Relaxed structures from a DFT study of Ni on Si's site at the Si core of the Lomer edge dislocation in SiC (F-43m)

They can include metastable forms and reference structures, such as a clean host or a free molecule. Learned potentials proposed many of the starting structures, and made any amorphous part.

The defect in the dipole's cell (C280NiSi279, charge +1, net moment 1 μB), relaxed in r2SCAN:
560
Lattice="15.3561 -15.482 -1.5404 15.3562 15.482 1.5401 0 0 12.3218" pbc="T T T"
Si 15.313 -13.821 0.001
C 13.917 -12.653 0
C 16.97 -12.726 0
Si 15.749 -9.4 -0.001
Si 18.831 -9.444 -0.001
Si 12.737 -9.322 0
Si 9.728 -9.21 0
C 20.432 -8.352 0
C 14.277 -8.266 -0.001
C 17.315 -8.308 -0.002
C 8.187 -8.196 -0.001
C 11.269 -8.208 -0.001
Si 6.647 -5.164 0
Si 9.723 -5.164 -0.002
Si 12.735 -5.074 -0.001
Si 15.733 -4.992 0.001
Si 18.821 -4.949 0
Si 21.965 -4.878 0
Si 25.12 -4.877 0
C 8.183 -4.172 -0.001
C 5.179 -4.06 0.005
C 11.191 -4.057 -0.001
C 14.163 -3.909 0.001
C 17.213 -3.861 0
C 20.338 -3.79 0
C 26.748 -3.79 0
C 23.543 -3.692 0
Si 7.053 -1.021 0.046
Si 9.341 -1.029 0.02
Si 4.18 -0.676 0.005
Si 12.198 -0.673 0.005
Si 1.125 -0.584 0.002
Si 15.25 -0.582 0.002
Si 18.354 -0.516 0.001
Si 28.732 -0.516 0
Si 21.55 -0.365 0
Si 25.537 -0.365 0
C 15.068 -14.906 1.54
Si 14.073 -11.565 1.541
Si 17.123 -11.632 1.54
C 18.761 -10.56 1.54
C 15.665 -10.49 1.54
C 12.677 -10.375 1.541
Si 8.186 -7.186 1.54
Si 11.272 -7.189 1.539
Si 14.288 -7.199 1.54
Si 17.327 -7.196 1.54
Si 20.435 -7.202 1.54
Si 23.543 -7.203 1.54
C 6.641 -6.176 1.54
C 9.732 -6.175 1.539
C 12.776 -6.119 1.539
C 15.788 -6.085 1.541
C 18.866 -6.075 1.54
C 21.987 -6.034 1.54
Si 8.188 -3.175 1.546
Si 5.251 -3.016 1.545
Si 11.127 -3.018 1.544
Si 14.043 -2.823 1.541
Si 17.097 -2.759 1.541
Si 20.256 -2.666 1.54
Si 26.831 -2.666 1.54
Si 23.543 -2.536 1.54
C 9.607 -2.052 1.544
C 3.933 -1.758 1.541
C 12.445 -1.759 1.54
C 15.463 -1.67 1.54
C 18.558 -1.612 1.54
C 28.529 -1.612 1.54
C 21.77 -1.48 1.54
C 25.316 -1.48 1.54
Si 10.142 1.442 1.546
Si 3.048 1.599 1.542
Si 13.328 1.6 1.542
Si 16.417 1.662 1.541
Si 19.438 1.757 1.541
Si 27.649 1.757 1.54
Si 22.254 2.084 1.54
Si 24.832 2.084 1.54
C 8.187 2.415 1.543
C 4.782 2.658 1.543
C 11.594 2.659 1.542
C 14.761 2.758 1.541
C 17.814 2.83 1.54
C 20.7 3.047 1.54
C 26.386 3.047 1.54
C 23.543 3.321 1.54
Si 6.623 5.952 1.542
Si 9.753 5.952 1.542
Si 12.902 6.041 1.54
Si 15.982 6.085 1.54
Si 18.993 6.161 1.54
Si 22.001 6.272 1.54
C 8.187 7.114 1.541
C 11.298 7.131 1.54
C 14.416 7.177 1.54
C 17.454 7.217 1.54
C 20.461 7.274 1.54
Si 18.992 10.407 1.541
Si 12.909 10.534 1.541
Si 15.996 10.491 1.541
C 14.516 11.621 1.541
C 17.566 11.573 1.542
C 6.772 -2.049 1.558
Si 6.239 1.448 1.551
Si 15.313 -13.821 3.08
C 13.917 -12.653 3.081
C 16.97 -12.726 3.081
Si 15.748 -9.399 3.081
Si 18.831 -9.444 3.082
Si 12.737 -9.321 3.081
Si 9.728 -9.21 3.081
C 20.432 -8.352 3.081
C 14.276 -8.265 3.081
C 17.316 -8.308 3.082
C 8.187 -8.195 3.081
C 11.269 -8.206 3.081
Si 6.648 -5.165 3.081
Si 9.727 -5.165 3.081
Si 12.737 -5.075 3.081
Si 15.734 -4.991 3.081
Si 18.821 -4.948 3.081
Si 21.966 -4.877 3.081
Si 25.121 -4.877 3.081
C 8.188 -4.181 3.081
C 5.178 -4.062 3.081
C 11.198 -4.062 3.081
C 14.164 -3.908 3.081
C 17.214 -3.861 3.081
C 20.338 -3.79 3.081
C 26.748 -3.79 3.081
C 23.543 -3.692 3.081
Si 7.041 -1.032 3.081
Si 9.341 -1.037 3.081
Si 4.178 -0.675 3.081
Si 12.2 -0.676 3.081
Si 1.124 -0.583 3.081
Si 15.251 -0.583 3.081
Si 18.355 -0.516 3.081
Si 28.732 -0.516 3.081
Si 21.55 -0.365 3.081
Si 25.537 -0.365 3.081
C 5.901 0.382 3.081
C 10.479 0.378 3.081
C 2.801 0.515 3.081
C 13.576 0.516 3.081
C 16.663 0.576 3.081
C 19.76 0.673 3.081
C 27.327 0.672 3.081
C 22.725 1.068 3.081
C 24.362 1.068 3.081
Si 8.189 3.587 3.081
Si 4.909 3.768 3.081
Si 11.468 3.767 3.081
Si 14.608 3.852 3.081
Si 17.657 3.918 3.081
Si 20.608 4.098 3.081
Si 26.478 4.098 3.081
Si 23.543 4.286 3.081
C 6.597 4.787 3.081
C 9.778 4.787 3.081
C 12.97 4.923 3.081
C 16.066 4.993 3.081
C 19.053 5.108 3.08
C 22.013 5.269 3.081
C 25.074 5.269 3.08
Si 11.295 8.281 3.081
Si 14.404 8.289 3.081
Si 17.442 8.284 3.08
Si 20.458 8.293 3.08
C 9.742 9.448 3.081
C 12.864 9.408 3.081
C 15.943 9.399 3.081
C 18.953 9.363 3.081
Si 14.634 12.723 3.081
Si 17.689 12.659 3.081
C 16.268 13.812 3.081
C 15.07 -14.906 4.621
Si 14.075 -11.566 4.621
Si 17.126 -11.635 4.622
C 18.767 -10.569 4.626
C 15.667 -10.492 4.622
C 12.678 -10.375 4.621
Si 8.186 -7.186 4.621
Si 11.272 -7.189 4.622
Si 14.288 -7.198 4.622
Si 17.327 -7.195 4.622
Si 20.436 -7.202 4.621
Si 23.543 -7.203 4.621
C 6.641 -6.176 4.622
C 9.732 -6.175 4.623
C 12.776 -6.119 4.622
C 15.788 -6.084 4.621
C 18.867 -6.075 4.621
C 21.988 -6.034 4.621
Si 8.188 -3.175 4.615
Si 5.251 -3.016 4.616
Si 11.127 -3.018 4.618
Si 14.043 -2.823 4.62
Si 17.097 -2.759 4.621
Si 20.256 -2.666 4.621
Si 26.831 -2.666 4.621
Si 23.543 -2.536 4.621
C 9.607 -2.052 4.617
C 6.772 -2.049 4.603
C 3.933 -1.758 4.621
C 12.445 -1.759 4.621
C 15.463 -1.67 4.621
C 18.558 -1.612 4.621
C 28.529 -1.612 4.621
C 21.77 -1.48 4.621
C 25.316 -1.48 4.621
Si 6.239 1.447 4.61
Si 10.142 1.442 4.616
Si 3.048 1.599 4.62
Si 13.328 1.6 4.619
Si 16.417 1.662 4.62
Si 19.438 1.758 4.621
Si 27.648 1.757 4.621
Si 22.254 2.084 4.621
Si 24.832 2.084 4.621
C 8.187 2.415 4.618
C 4.782 2.658 4.619
C 11.594 2.659 4.62
C 14.761 2.758 4.621
C 17.814 2.83 4.621
C 20.7 3.047 4.621
C 26.386 3.047 4.621
C 23.543 3.321 4.621
Si 6.623 5.952 4.62
Si 9.753 5.952 4.62
Si 12.902 6.041 4.621
Si 15.982 6.084 4.621
Si 18.993 6.161 4.621
Si 22.001 6.272 4.621
C 8.187 7.114 4.621
C 11.298 7.131 4.621
C 14.416 7.177 4.621
C 17.454 7.217 4.621
C 20.461 7.274 4.621
Si 18.994 10.408 4.621
Si 12.909 10.534 4.621
Si 15.998 10.492 4.621
C 14.517 11.622 4.621
C 17.568 11.575 4.621
Si 7.053 -1.022 6.116
Si 9.342 -1.029 6.142
C 5.907 0.385 6.147
Si 15.318 -13.822 6.161
C 13.92 -12.654 6.161
C 16.979 -12.731 6.162
Si 15.75 -9.4 6.162
Si 18.833 -9.446 6.162
Si 12.738 -9.322 6.162
Si 9.728 -9.21 6.162
C 20.433 -8.353 6.162
C 14.277 -8.267 6.162
C 17.317 -8.308 6.162
C 8.187 -8.196 6.162
C 11.27 -8.208 6.162
Si 6.647 -5.165 6.162
Si 9.723 -5.164 6.163
Si 12.735 -5.074 6.162
Si 15.733 -4.992 6.161
Si 18.821 -4.948 6.161
Si 21.966 -4.878 6.161
Si 25.12 -4.877 6.161
C 8.183 -4.172 6.162
C 5.179 -4.06 6.157
C 11.192 -4.057 6.162
C 14.162 -3.908 6.16
C 17.213 -3.861 6.161
C 20.338 -3.79 6.161
C 26.748 -3.79 6.161
C 23.543 -3.691 6.161
Si 4.18 -0.676 6.157
Si 12.198 -0.673 6.156
Si 1.125 -0.584 6.16
Si 15.25 -0.582 6.16
Si 18.354 -0.515 6.161
Si 28.732 -0.516 6.161
Si 21.55 -0.365 6.161
Si 25.537 -0.365 6.161
C 10.476 0.384 6.159
C 2.805 0.515 6.16
C 13.573 0.517 6.161
C 16.661 0.576 6.161
C 19.759 0.673 6.161
C 27.328 0.673 6.161
C 22.724 1.068 6.161
C 24.362 1.068 6.161
Si 8.188 3.592 6.152
Si 4.918 3.758 6.159
Si 11.464 3.765 6.16
Si 14.605 3.851 6.161
Si 17.656 3.917 6.161
Si 20.608 4.098 6.161
Si 26.478 4.098 6.161
Si 23.543 4.286 6.161
C 6.599 4.786 6.16
C 9.777 4.788 6.16
C 12.968 4.921 6.162
C 16.065 4.992 6.162
C 19.053 5.107 6.161
C 22.013 5.268 6.161
C 25.074 5.269 6.161
Si 11.295 8.281 6.161
Si 14.404 8.289 6.161
Si 17.442 8.284 6.162
Si 20.458 8.293 6.162
C 9.742 9.448 6.161
C 12.863 9.407 6.161
C 15.943 9.399 6.161
C 18.953 9.363 6.161
Si 14.634 12.723 6.161
Si 17.689 12.659 6.16
C 16.268 13.812 6.161
C 6.765 -2.038 7.619
C 15.076 -14.906 7.701
Si 14.076 -11.566 7.701
Si 17.129 -11.636 7.701
C 18.77 -10.57 7.701
C 15.669 -10.493 7.701
C 12.679 -10.376 7.701
Si 8.185 -7.186 7.702
Si 11.271 -7.189 7.702
Si 14.288 -7.199 7.701
Si 17.327 -7.195 7.701
Si 20.436 -7.202 7.701
Si 23.543 -7.204 7.701
C 6.64 -6.174 7.703
C 9.731 -6.175 7.703
C 12.776 -6.119 7.702
C 15.787 -6.084 7.701
C 18.867 -6.075 7.701
C 21.988 -6.034 7.701
Si 8.185 -3.165 7.703
Si 5.239 -3.014 7.695
Si 11.129 -3.022 7.7
Si 14.045 -2.828 7.699
Si 17.096 -2.76 7.701
Si 20.255 -2.666 7.701
Si 26.83 -2.666 7.701
Si 23.543 -2.536 7.701
C 9.597 -2.036 7.695
C 3.923 -1.761 7.695
C 12.441 -1.762 7.697
C 15.459 -1.67 7.701
C 18.556 -1.611 7.701
C 28.529 -1.612 7.701
C 21.769 -1.48 7.701
C 25.316 -1.48 7.701
Si 6.298 1.43 7.674
Si 10.107 1.454 7.684
Si 3.06 1.592 7.7
Si 13.314 1.602 7.697
Si 16.412 1.663 7.7
Si 19.436 1.757 7.701
Si 27.65 1.757 7.701
Si 22.254 2.084 7.701
Si 24.832 2.084 7.701
C 8.19 2.416 7.691
C 4.803 2.634 7.71
C 11.578 2.653 7.702
C 14.753 2.756 7.702
C 17.81 2.829 7.702
C 20.699 3.047 7.701
C 26.387 3.046 7.701
C 23.543 3.321 7.701
Si 6.624 5.95 7.701
Si 9.751 5.951 7.7
Si 12.901 6.04 7.702
Si 15.982 6.084 7.702
Si 18.992 6.161 7.702
Si 22.001 6.272 7.702
C 8.187 7.113 7.701
C 11.297 7.13 7.702
C 14.415 7.177 7.702
C 17.454 7.217 7.702
C 20.46 7.274 7.702
Si 18.992 10.407 7.701
Si 12.909 10.534 7.701
Si 15.996 10.491 7.7
C 14.516 11.621 7.701
C 17.566 11.574 7.7
Si 15.318 -13.822 9.242
C 13.92 -12.654 9.241
C 16.979 -12.731 9.24
Si 15.75 -9.4 9.241
Si 18.832 -9.446 9.24
Si 12.738 -9.322 9.241
Si 9.728 -9.211 9.241
C 20.433 -8.353 9.241
C 14.277 -8.267 9.241
C 17.317 -8.308 9.241
C 8.186 -8.197 9.241
C 11.269 -8.208 9.241
Si 6.646 -5.161 9.242
Si 9.721 -5.163 9.241
Si 12.734 -5.076 9.241
Si 15.733 -4.992 9.241
Si 18.821 -4.949 9.241
Si 21.966 -4.878 9.241
Si 25.12 -4.877 9.241
C 8.182 -4.164 9.241
C 11.191 -4.056 9.241
C 5.183 -4.047 9.242
C 14.161 -3.908 9.241
C 17.213 -3.861 9.241
C 20.338 -3.79 9.241
C 26.748 -3.79 9.241
C 23.543 -3.692 9.241
Ni 6.98 -1.131 9.241
Si 9.359 -1.092 9.241
Si 4.181 -0.716 9.242
Si 12.204 -0.707 9.242
Si 1.127 -0.59 9.242
Si 15.245 -0.588 9.242
Si 18.352 -0.517 9.242
Si 28.733 -0.517 9.241
Si 21.549 -0.365 9.241
Si 25.537 -0.365 9.241
C 5.932 0.367 9.243
C 10.36 0.4 9.242
C 2.823 0.511 9.242
C 13.543 0.521 9.242
C 16.652 0.578 9.242
C 19.756 0.673 9.242
C 27.33 0.673 9.241
C 22.724 1.068 9.241
C 24.362 1.067 9.241
Si 8.188 3.589 9.242
Si 4.921 3.755 9.242
Si 11.461 3.764 9.242
Si 14.603 3.851 9.242
Si 17.654 3.917 9.242
Si 20.607 4.098 9.242
Si 26.479 4.098 9.241
Si 23.543 4.285 9.241
C 6.601 4.783 9.242
C 9.775 4.785 9.242
C 12.965 4.92 9.242
C 16.063 4.991 9.242
C 19.052 5.107 9.242
C 22.012 5.268 9.242
C 25.074 5.268 9.242
Si 11.295 8.281 9.242
Si 14.404 8.289 9.242
Si 17.443 8.285 9.242
Si 20.458 8.293 9.242
C 9.742 9.448 9.242
C 12.863 9.407 9.242
C 15.943 9.399 9.242
C 18.955 9.365 9.243
Si 14.632 12.722 9.241
Si 17.683 12.654 9.239
C 16.267 13.811 9.241
C 15.07 -14.906 10.782
Si 14.075 -11.566 10.782
Si 17.126 -11.635 10.781
C 18.767 -10.569 10.777
C 15.668 -10.493 10.781
C 12.678 -10.376 10.781
Si 8.185 -7.186 10.781
Si 11.271 -7.189 10.781
Si 14.288 -7.199 10.781
Si 17.327 -7.195 10.781
Si 20.435 -7.202 10.781
Si 23.543 -7.203 10.782
C 6.64 -6.174 10.78
C 9.731 -6.175 10.78
C 12.775 -6.119 10.781
C 15.787 -6.084 10.781
C 18.867 -6.075 10.781
C 21.987 -6.034 10.782
Si 8.185 -3.165 10.78
Si 5.239 -3.014 10.788
Si 11.129 -3.023 10.783
Si 14.045 -2.828 10.784
Si 17.096 -2.76 10.782
Si 20.255 -2.666 10.782
Si 26.83 -2.666 10.782
Si 23.543 -2.536 10.782
C 9.597 -2.036 10.788
C 3.922 -1.761 10.788
C 12.441 -1.762 10.786
C 15.459 -1.67 10.782
C 18.556 -1.611 10.782
C 28.529 -1.612 10.782
C 21.769 -1.48 10.782
C 25.316 -1.48 10.782
Si 6.297 1.431 10.81
Si 10.107 1.454 10.799
Si 3.06 1.592 10.783
Si 13.313 1.602 10.786
Si 16.412 1.662 10.783
Si 19.436 1.757 10.782
Si 27.65 1.757 10.782
Si 22.254 2.084 10.782
Si 24.832 2.084 10.782
C 8.19 2.416 10.793
C 4.803 2.634 10.773
C 11.578 2.653 10.781
C 14.753 2.756 10.781
C 17.81 2.829 10.782
C 20.699 3.047 10.782
C 26.387 3.046 10.782
C 23.543 3.321 10.782
Si 6.624 5.95 10.783
Si 9.751 5.951 10.783
Si 12.901 6.04 10.782
Si 15.982 6.084 10.782
Si 18.992 6.161 10.782
Si 22.001 6.271 10.782
C 8.187 7.113 10.782
C 11.297 7.13 10.782
C 14.415 7.177 10.782
C 17.454 7.217 10.782
C 20.46 7.274 10.782
Si 18.996 10.411 10.782
Si 12.909 10.534 10.782
Si 15.997 10.491 10.782
C 14.516 11.621 10.782
C 17.567 11.575 10.782
C 6.765 -2.037 10.864
C 5.906 0.385 12.336
C 10.476 0.384 12.325
C 2.805 0.515 12.323
C 13.573 0.517 12.322
C 16.661 0.576 12.322
C 19.759 0.672 12.322
C 27.328 0.673 12.322
C 22.724 1.068 12.322
C 24.362 1.068 12.322
Si 8.188 3.592 12.331
Si 4.918 3.758 12.324
Si 11.464 3.765 12.323
Si 14.605 3.851 12.322
Si 17.656 3.917 12.322
Si 20.608 4.098 12.322
Si 26.479 4.098 12.322
Si 23.543 4.285 12.322
C 6.599 4.786 12.323
C 9.777 4.788 12.324
C 12.968 4.921 12.321
C 16.064 4.992 12.321
C 19.052 5.107 12.322
C 22.012 5.268 12.322
C 25.074 5.268 12.322
Si 11.295 8.281 12.322
Si 14.404 8.289 12.322
Si 17.443 8.285 12.321
Si 20.458 8.293 12.321
C 9.742 9.448 12.322
C 12.863 9.408 12.322
C 15.943 9.399 12.322
C 18.955 9.365 12.321
Si 14.632 12.722 12.322
Si 17.683 12.654 12.325
C 16.267 13.811 12.323
